First-principles data

Compound  Symmetry  System  Theory  Remark  Calculated bandgap energy [eV]
YNi4Ga2Al  R-3m  (10-10) surface, 3.5 Å film  HISS  -  0.00
YS2  P2_1/c, monoclinic  -  DFT-PBEsol  doubtful: the gap is so narrow that the bands may be crossed or inverted  0.09
Zr2WSi2  P4/mbm, tetragonal  -  HSE03  -  0.00
GeSbTe3  P21/m  sheet, 2 layers  SOGGA  -  0.00
Fe2GaB2  Cmmm, orthorhombic  -  DFT-PBEsol  -  0.00
Ti5Te4(110) surface  I4/m, tetragonal  film thickness 7.1 Å  DFT-PBEsol  -  0.00
Cu7Al3(110) surface  C2/m, monoclinic  film thickness 7.1 Å  DFT (LDA)  -  0.00
RaMg2S3  Immm, orthorhombic  -  HISS  -  3.53
Pd4Ag3(001) surface  I4/mmm, tetragonal  film thickness 14.0 Å  DFT-HSE06  -  0.00
NiZn13(100) surface  C2/m, monoclinic  film thickness 10.4 Å  DFT-r2SCAN  -  0.00
MnSbS2Cl  Pnma  (010) surface, 5.7 Å film  sX-LDA  not the ground state  1.45
Zr4Ta2C5  C2/m  -  DFT-HSE06  -  0.00
K2Hg2AsSb  P3m1  (11-20) surface, 7.0 Å film  DFT-PBEsol  -  0.24
AgCu4  I4/mmm  (110) surface, 5.6 Å film  DFT-HSE06  -  0.00
Pt6Cu5Sb  Immm  (001) surface, 5.9 Å film  DFT-HSE06  -  0.00
SrAuZnSi2  I-4m2, tetragonal  -  DFT-HSE06  -  0.00